Calculated properties

Crystal, Case, Functional, Result
intermediate in the aqueous cleavage of the Si-Si bond of Si(SiH3)(OH)2-SiH3 (a cluster model of silicon) by water, "4 further explicit waters, in pure water, direct path with no adduct; at this point: with the bond broken and a new group on the center", B3LYP-D4/C-PCM, Si–Si distance to the leaving group 4.277 angstrom
the first transition state in the aqueous oxidation of the Si-Si bond of Si(NH2)3-SiH3 (a cluster model of silicon-rich nitride) by H2O2, "3 further explicit waters, etchant at 1 mol/L, multistep oxidation; at this point: Si-O forms", B3LYP-D4/C-PCM, Si–Si distance to the leaving group 2.334 angstrom; magnitude of the imaginary frequency ν‡ 63 cm-1; Si-O distance (forming bond) 2.435 angstrom; angle θ between the incipient bond and the bond to the leaving group (LG) 76 °
first intermediate in the aqueous oxidation of the Si-Si bond of Si(OH)3-Si(SiH3)2GeH3 (a cluster model of SiGe) by peracetic acid, "3 further explicit waters, etchant at 1 mol/L, multistep oxidation; at this point: adduct", B3LYP-D4/C-PCM, Si–Si distance to the leaving group 2.378 angstrom
"first transition state in the aqueous oxidation of the Si-Si bond of SiH2-Si on an edge of a ten-atom cage cut from silicon and capped with H, as on a (100) face (a cluster model of silicon) by H2O2 with NH3", "3 further explicit waters, etchant at 1 mol/L, its parts already together, multistep oxidation; at this point: Si-O forms", B3LYP-D4/C-PCM, Si–Si distance to the leaving group 2.402 angstrom; magnitude of the imaginary frequency ν‡ 103 cm-1; Si-O distance (forming bond) 2.352 angstrom; angle θ between the incipient bond and the bond to the leaving group (LG) 175 °
intermediate in the aqueous oxidation of the Si-Si bond of Si(OH)3-Si(OH)3 (a cluster model of silicon) by peracetic acid, "3 further explicit waters, etchant at 1 mol/L, multistep oxidation; at this point: adduct", B3LYP-D4/C-PCM, Si–Si distance to the leaving group 2.369 angstrom
"second intermediate of Si-Si bond cleavage by OH⁻ in water, computed on the Si(OH)₃-SiH₂SiH₃ cluster model of silicon", "3 further explicit waters, etchant at 1 mol/L, associative path; at this point: with the bond broken and a new group on the center", B3LYP-D4/C-PCM, Si–Si distance to the leaving group 4.233 angstrom
the first transition state in the aqueous oxidation of the Si-Si bond of SiH2(NH2)-SiH3 (a cluster model of silicon-rich nitride) by HO2⁻, "3 further explicit waters, etchant at 1 mol/L, multistep oxidation; at this point: Si-O forms", B3LYP-D4/C-PCM, Si–Si distance to the leaving group 2.345 angstrom; magnitude of the imaginary frequency ν‡ 53 cm-1
first TS in F⁻-mediated Si-Si bond cleavage of the silicon cluster SiF₃-SiH₂OH in water, "3 further explicit waters, etchant at 1 mol/L, associative path; at this point: Si-F forms", B3LYP-D4/C-PCM, Si–Si distance to the leaving group 2.347 angstrom; magnitude of the imaginary frequency ν‡ 47 cm-1; Si-F distance (forming bond) 2.808 angstrom; angle θ between the incipient bond and the bond to the leaving group (LG) 75 °
second transition state in the aqueous cleavage of the Si-Si bond of SiHF2-SiH3 (a cluster model of silicon) by water (helped by NH3), "3 further explicit waters, etchant at 1 mol/L, associative path; at this point: Si-Si breaks", B3LYP-D4/C-PCM, Si–Si distance to the leaving group 3.102 angstrom; magnitude of the imaginary frequency ν‡ 102 cm-1
the first transition state in the aqueous cleavage of the Si-Si bond of Si(SiH3)(OH)2-SiH3 (a cluster model of silicon) by OH⁻, "2 further explicit waters, etchant at 1 mol/L, associative path; at this point: Si-O forms", B3LYP-D4/C-PCM, Si–Si distance to the leaving group 2.348 angstrom; magnitude of the imaginary frequency ν‡ 92 cm-1; Si-O distance (forming bond) 2.472 angstrom; angle θ between the incipient bond and the bond to the leaving group (LG) 77 °
intermediate in the aqueous oxidation of the Si-Si bond of SiH3-SiH3 (a cluster model of silicon) by HO2⁻, "1 further explicit water, etchant at 1 mol/L, multistep oxidation; at this point: with the bond whole", B3LYP-D4/C-PCM, Si–Si distance to the leaving group 2.351 angstrom
first transition state in the aqueous cleavage of the Si-Si bond of SiH(OSiH3)2-SiH3 (a cluster model of silicon's native oxide) by water (helped by NH3), "3 further explicit waters, etchant at 1 mol/L, associative path; at this point: Si-O forms and H transfer", B3LYP-D4/C-PCM, Si–Si distance to the leaving group 2.349 angstrom; magnitude of the imaginary frequency ν‡ 661 cm-1; Si-O distance (forming bond) 2.061 angstrom; angle θ between the incipient bond and the bond to the leaving group (LG) 88 °
reactant complex of the gas-phase oxidative addition Ru(cymene) + Si2H6 → Ru(cymene)(SiH3)2, triplet; cymene: p-cymene, ωB97X-V, "scissile Si–Si bond distance 2.34 angstrom; Mayer bond order of the Si-Si bond cleaved in the reaction 0.94; bond distance d_Ru–Si of the shorter bond created by the reaction 5.36 angstrom; bond order from Mayer analysis of the shorter Ru–Si bond formed on going from reactants to products 0.00; Ru-Si distance, longer of the reaction's new bonds 5.83 angstrom; MBO of the longer Ru–Si bond formed by the reaction 0.00"
the second transition state in the aqueous oxidation of the Si-Si bond of SiH2-SiH2 in the ring SiH2(SiH2)4 (a cluster model of amorphous silicon) by peracetic acid, "3 further explicit waters, etchant at 1 mol/L, multistep oxidation; at this point: Si-O forms, Si-Si breaks, O-O breaks and H transfer", B3LYP-D4/C-PCM, Si–Si distance to the leaving group 2.413 angstrom; magnitude of the imaginary frequency ν‡ 467 cm-1
"TS-2 of aqueous OH⁻ attack cleaving the Si–Si bond in SiH₂(SiH₃)-SiH₃, a silicon cluster model", "2 further explicit waters, etchant at 1 mol/L, associative path; at this point: Si-Si breaks", B3LYP-D4/C-PCM, Si–Si distance to the leaving group 2.726 angstrom; magnitude of the imaginary frequency ν‡ 107 cm-1
the second intermediate in the aqueous cleavage of the Si-Si bond of SiF3-SiH3 (a cluster model of silicon) by HF2⁻ with NH4⁺, "3 further explicit waters, etchant at 1 mol/L, its parts already together, associative path; at this point: adduct", B3LYP-D4/C-PCM, Si–Si distance to the leaving group 2.384 angstrom
"third transition state (TS3) in the aqueous cleavage of the Si-Si bond of Si(SiH₃)₂(OH)-SiH₃, a cluster model of silicon, by OH⁻", "4 further explicit waters, etchant at 1 mol/L, associative path; at this point: H transfer", B3LYP-D4/C-PCM, Si–Si distance to the leaving group 3.985 angstrom; magnitude of the imaginary frequency ν‡ 1037 cm-1
the first transition state in the aqueous cleavage of the Si-Si bond of Si(SiH3)2(OH)-SiH3 (a cluster model of silicon) by OH⁻, "no further explicit waters, etchant at 1 mol/L, associative path; at this point: Si-O forms and H transfer", B3LYP-D4/C-PCM, Si–Si distance to the leaving group 2.345 angstrom; magnitude of the imaginary frequency ν‡ 194 cm-1; Si-O distance (forming bond) 2.444 angstrom; angle θ between the incipient bond and the bond to the leaving group (LG) 83 °
intermediate in the aqueous cleavage of the Si-Si bond of SiH3-SiH3 (a cluster model of silicon) by HF2⁻, "1 further explicit water, etchant at 1 mol/L, associative path; at this point: adduct", B3LYP-D4/C-PCM, Si–Si distance to the leaving group 2.343 angstrom; new-bond length d(Si–F) 2.156 angstrom; angle of the new bond relative to the bond to the leaving group 86 °
first intermediate in the aqueous cleavage of the Si-Si bond of SiH₂(SiH₃)-SiH₃ (a cluster model of silicon) by HF₂⁻, "6 further explicit waters, etchant at 1 mol/L, associative path; at this point: adduct", B3LYP-D4/C-PCM, Si–Si distance to the leaving group 2.475 angstrom; new-bond length d(Si–F) 1.869 angstrom; angle of the new bond relative to the bond to the leaving group 176 °
third transition state in the aqueous oxidation of the Si-Si bond of Si(OH)3-SiH2OH (a cluster model of silicon) by H2O2, "3 further explicit waters, etchant at 1 mol/L, multistep oxidation; at this point: Si-O forms, Si-Si breaks, O-O breaks and 2 H transfers", B3LYP-D4/C-PCM, Si–Si distance to the leaving group 2.454 angstrom; magnitude of the imaginary frequency ν‡ 473 cm-1
second intermediate in the aqueous cleavage of the Si-Si bond of SiH(OH)-SiH2 in the ring SiH(OH)(SiH2)5 (a cluster model of amorphous silicon) by OH⁻, "3 further explicit waters, etchant at 1 mol/L, associative path; at this point: with the bond broken and a new group on the center", B3LYP-D4/C-PCM, Si–Si distance to the leaving group 4.221 angstrom
intermediate in the aqueous oxidation of the Si-Si bond of Si(OH)3-SiH2OH (a cluster model of silicon) by peracetic acid, "3 further explicit waters, etchant at 1 mol/L, multistep oxidation; at this point: with the bond whole", B3LYP-D4/C-PCM, Si–Si distance to the leaving group 2.346 angstrom